Calculated properties

Within DFT-LDA, a 2D sheet of TiSnS2Se2 (lattice fixed to that of SnGeS2Se2) is found to have an average DOS within approximately ±0.2 eV of the Fermi level of 0.261 states/eV per atom.
Within DFT (PBE), Co2NiSi6 (#164) is found to have an average DOS within approximately ±0.2 eV of the Fermi level of 0.233 states/eV per atom.
HfNb3CN3 (Amm2) was studied in DFT (PBEsol), where its average DOS within approximately ±0.2 eV of the Fermi level equals 0.307 states/eV per atom.
In2Al2As3Bi (#160) was studied in r2SCAN meta-GGA, where its average DOS within approximately ±0.2 eV of the Fermi level equals 0.087 states/eV per atom.
Within DFT (PBE), α-Zr (P63/mmc) is found to have an average DOS within approximately ±0.2 eV of the Fermi level of 1.020 states/eV per atom.
HfSiGe2 (#160) was studied in DFT (PBE) (remark: doubtful), where its average DOS within approximately ±0.2 eV of the Fermi level equals 0.235 states/eV per atom.
Within DFT (PBE), Pb5SnSi2 (#156) is found to have an average DOS within approximately ±0.2 eV of the Fermi level of 0.272 states/eV per atom.
α-moly disilicide (biaxially strained by -0.75% in the (110) plane) was studied in PBEsol+SOC, where its average DOS within approximately ±0.2 eV of the Fermi level equals 0.086 states/eV per atom.
Within RPBE, CuSn4 (Ccce) (+2% biaxial strain in the (001) plane) (remark: doubtful) is found to have an average DOS within approximately ±0.2 eV of the Fermi level of 0.451 states/eV per atom.
Within DFT-LDA, Ge7C (#146) is found to have an average DOS within approximately ±0.2 eV of the Fermi level of 0.208 states/eV per atom, a G_Hill of 47.28 GPa, a VRH Young's modulus of 118.3 GPa, a C11 of 149.2 GPa, a C12 of 53.25 GPa and a C13 of 44.41 GPa.
WV2C3 (#139) (lattice fixed to that of Ta2WC3) was studied in AM05, where its average DOS within approximately ±0.2 eV of the Fermi level equals 0.632 states/eV per atom.
Within PBE+rVV10L, WTiCV (#160) is found to have an average DOS within approximately ±0.2 eV of the Fermi level of 0.777 states/eV per atom and a Fermi-surface average of v_F of 2.299 10⁵ m/s.
Within r2SCAN meta-GGA, Hf2P (#189) (biaxially strained by -1.5% in the (0001) plane) is found to have an average DOS within approximately ±0.2 eV of the Fermi level of 0.502 states/eV per atom, an E(ε) − E(0) of 7.355 meV per atom and a ⟨σ_∥⟩ (tension positive) of -4.615 GPa.
Pd5Pt (#47) was studied in r2SCAN meta-GGA, where its average DOS within approximately ±0.2 eV of the Fermi level equals 1.967 states/eV per atom.
metallic silver (Ag) was studied in DFT (PBE), where its average DOS within approximately ±0.2 eV of the Fermi level equals 0.271 states/eV per atom, its Fermi-surface average of v_F equals 14.12 10⁵ m/s, its G_Hill equals 28.46 GPa, its VRH Young's modulus equals 77.47 GPa, its C11 equals 112.8 GPa and its C12 equals 82.67 GPa. In the lab, Ag (Fm-3m) shows a shear modulus of 29 GPa (fcc), a Young's modulus of 76 GPa (fcc, 293 K), a C11 of 120 GPa (fcc, single crystal, 298 K) and a C12 of 89.4 GPa (single crystal).
RuNbPb2O6 (#123) (biaxially strained by -0.75% in the (001) plane) was studied in DFT (PBE), where its average DOS within approximately ±0.2 eV of the Fermi level equals 0.270 states/eV per atom, its spin polarisation near the Fermi level equals -48.83 %, its maximum spin magnetic moment on a single atom equals 0.835 μB, its E(ε) − E(0) equals 1.933 meV per atom and its ⟨σ_∥⟩ (tension positive) equals -2.821 GPa.
Within r2SCAN+rVV10, ordered VS1.5Te0.5 (#156) (lattice fixed to that of Mo2S3Te) is found to have an average DOS within approximately ±0.2 eV of the Fermi level of 0.322 states/eV per atom, a spin polarisation near the Fermi level of -73.96 % and a maximum spin magnetic moment on a single atom of 0.997 μB.
Mo4AlCP2 (P-3m1) was studied in DFT (PBEsol), where its average DOS within approximately ±0.2 eV of the Fermi level equals 0.792 states/eV per atom.
Within DFT (PBE), NbTiSi4 (#38) is found to have an average DOS within approximately ±0.2 eV of the Fermi level of 0.415 states/eV per atom.
Pt2Co3Mn3 (#99) (biaxially strained by -1% in the (001) plane) was studied in DFT (PBE) (remark: not the ground state; doubtful), where its average DOS within approximately ±0.2 eV of the Fermi level equals 0.868 states/eV per atom and its E(ε) − E(0) equals 1.736 meV per atom.
YSc3N (#221) was studied in DFT (PBE), where its average DOS within approximately ±0.2 eV of the Fermi level equals 1.722 states/eV per atom.
Within LAK, Al2Cu2Pt (#160) is found to have an average DOS within approximately ±0.2 eV of the Fermi level of 0.367 states/eV per atom.
Within DFT (PBE), RuCoGeSi (#31) is found to have an average DOS within approximately ±0.2 eV of the Fermi level of 0.577 states/eV per atom, a spin polarisation near the Fermi level of -42.23 % and a maximum spin magnetic moment on a single atom of 0.749 μB.
InBP2 (P3m1) was studied in r2SCAN meta-GGA, where its average DOS within approximately ±0.2 eV of the Fermi level equals 0.047 states/eV per atom.
NbV2MoS6 (R3) was studied in r2SCAN meta-GGA (remark: doubtful: it relaxed to a cell whose proportions differ from the given one's by over 8%), where its average DOS within approximately ±0.2 eV of the Fermi level equals 0.692 states/eV per atom, its spin polarisation near the Fermi level equals 19.61 % and its maximum spin magnetic moment on a single atom equals 1.917 μB.
AlIr2Mg (#225) (lattice fixed to that of MgIr2Si) was studied in r2SCAN meta-GGA, where its average DOS within approximately ±0.2 eV of the Fermi level equals 0.241 states/eV per atom and its Fermi-surface average of v_F equals 10.68 10⁵ m/s.
Within DFT (PBE), NiPt2 (Fm-3m) is found to have an average DOS within approximately ±0.2 eV of the Fermi level of 1.269 states/eV per atom, a Fermi-surface average of v_F of 2.147 10⁵ m/s, a spin polarisation near the Fermi level of -41.72 % and a maximum spin magnetic moment on a single atom of 0.903 μB.
Within r2SCAN meta-GGA, AlB2-type titanium diboride is found to have an average DOS within approximately ±0.2 eV of the Fermi level of 0.127 states/eV per atom.
Within DFT (PBE), a sheet of NbWTe4 (+3% biaxial strain in its plane) is found to have an average DOS within approximately ±0.2 eV of the Fermi level of 0.672 states/eV per atom, an E(ε) − E(0) of 15.06 meV per atom and a mean normal membrane stress (tension positive) of 2.128 N/m.
Within DFT (PBE), Nb2Zr2HfN5 (#107) (at 10 GPa) is found to have an average DOS within approximately ±0.2 eV of the Fermi level of 0.332 states/eV per atom.
Fe2Mn (#69) (biaxially strained by -4.5% in the (001) plane) was studied in DFT (PBE), where its average DOS within approximately ±0.2 eV of the Fermi level equals 1.121 states/eV per atom, its Fermi-surface average of v_F equals 3.377 10⁵ m/s, its spin polarisation near the Fermi level equals 29.04 %, its maximum spin magnetic moment on a single atom equals 2.030 μB, its E(ε) − E(0) equals 72.72 meV per atom and its ⟨σ_∥⟩ (tension positive) equals -23.96 GPa.
Within vdW-DF-cx, SrTiNi2P2 (R3m) is found to have an average DOS within approximately ±0.2 eV of the Fermi level of 0.381 states/eV per atom.